DFT results

| Crystal | Space group | System | Functional | Remark | Result |
|---|---|---|---|---|---|
| Si (elemental silicon) | Fd-3m, no. 227 | (100) cleavage through a layer of substitutional In on Si sites, 1.69 In atoms/nm² (1 per 4 primitive surface cells), charge-neutral supercell, cleaved between atomic layers 1.36 Å apart | r2SCAN | - | rigid separation energy (at a rigid opening of 0.25 Å) 0.237 J/m²; rigid separation energy (at a rigid opening of 0.45 Å) 0.677 J/m²; rigid separation energy (at a rigid opening of 0.65 Å) 1.227 J/m²; rigid separation energy (at a rigid opening of 0.9 Å) 1.939 J/m²; rigid separation energy (at a rigid opening of 1.4 Å) 3.015 J/m²; rigid separation energy (at a rigid opening of 2.2 Å) 3.851 J/m² |
| TiC (titanium(IV) carbide) | Fm-3m, no. 225 | (111) cleavage, cleavage between adjacent C and Ti planes spaced 1.25 Å apart | r2SCAN | r2SCAN probably overstates the clean faces' magnetism | rigid separation energy (at a rigid opening of 1.05 Å) 6.662 J/m²; rigid separation energy (at a rigid opening of 1.4 Å) 8.739 J/m²; rigid separation energy (at a rigid opening of 1.9 Å) 10.593 J/m²; rigid separation energy (at a rigid opening of 2.6 Å) 11.727 J/m²; rigid separation energy (at a rigid opening of 3.6 Å) 12.087 J/m²; rigid separation energy (rigidly separated, far apart) 12.360 J/m² |
| TaC (tantalum(IV) carbide) | Fm-3m, no. 225 | (111) cleavage, cleavage between adjacent C and Ta planes spaced 1.29 Å apart | r2SCAN | - | rigid separation energy (at a rigid opening of 1.05 Å) 5.817 J/m²; rigid separation energy (at a rigid opening of 1.4 Å) 7.565 J/m²; rigid separation energy (at a rigid opening of 1.9 Å) 8.980 J/m²; rigid separation energy (at a rigid opening of 2.6 Å) 9.757 J/m²; rigid separation energy (at a rigid opening of 3.6 Å) 10.060 J/m²; rigid separation energy (rigidly separated, far apart) 10.189 J/m² |
| Al3Sc (scandium trialuminide) | Pm-3m, no. 221 | (100) cleavage, L12 structure, cut between atomic planes 2.04 Å apart, with Al and Sc outermost on one side and Al on the other | r2SCAN | - | rigid separation energy (at a rigid opening of 1.05 Å) 1.771 J/m²; rigid separation energy (at a rigid opening of 1.4 Å) 2.272 J/m²; rigid separation energy (at a rigid opening of 1.9 Å) 2.633 J/m²; rigid separation energy (at a rigid opening of 2.6 Å) 2.790 J/m²; rigid separation energy (at a rigid opening of 3.6 Å) 2.873 J/m²; rigid separation energy (rigidly separated, far apart) 2.921 J/m² |
| In (indium metal) | I4/mmm, no. 139 | (110) cleavage, body-centred tetragonal structure, cut between atomic planes 2.28 Å apart | r2SCAN | in r2SCAN the structure is unstable, or nearly so, even before it's strained | rigid separation energy (at a rigid opening of 1.4 Å) 0.532 J/m²; rigid separation energy (at a rigid opening of 1.9 Å) 0.665 J/m²; rigid separation energy (at a rigid opening of 2.6 Å) 0.773 J/m²; rigid separation energy (at a rigid opening of 3.6 Å) 0.835 J/m²; rigid separation energy (rigidly separated, far apart) 0.856 J/m² |
| Ag (metallic silver) | Fm-3m, no. 225 | (111) cleavage, cut across the 2.37 Å interlayer gap | r2SCAN | - | rigid separation energy (at a rigid opening of 1.05 Å) 1.028 J/m²; rigid separation energy (at a rigid opening of 1.4 Å) 1.295 J/m²; rigid separation energy (at a rigid opening of 1.9 Å) 1.542 J/m²; rigid separation energy (at a rigid opening of 2.6 Å) 1.722 J/m²; rigid separation energy (at a rigid opening of 3.6 Å) 1.812 J/m²; rigid separation energy (rigidly separated, far apart) 1.841 J/m² |
| Ir (iridium) | Fm-3m, no. 225 | cleavage along a (111) plane decorated with H interstitials, 3.91 H atoms/nm² (1 per 4 primitive surface cells), charge-neutral supercell, cleaved between atomic layers 2.22 Å apart | r2SCAN | - | rigid separation energy (at a rigid opening of 2.2 Å) 4.015 J/m²; rigid separation energy (rigidly separated, far apart) 4.242 J/m² |
| Nb (columbium) | Im-3m, no. 229 | (110) cleavage, cut across the 2.34 Å interlayer gap | r2SCAN | - | rigid separation energy (at a rigid opening of 0.15 Å) 0.069 J/m²; rigid separation energy (at a rigid opening of 0.3 Å) 0.266 J/m²; rigid separation energy (at a rigid opening of 0.45 Å) 0.560 J/m²; rigid separation energy (at a rigid opening of 0.6 Å) 0.912 J/m²; rigid separation energy (at a rigid opening of 0.8 Å) 1.417 J/m²; rigid separation energy (at a rigid opening of 1.05 Å) 2.035 J/m² |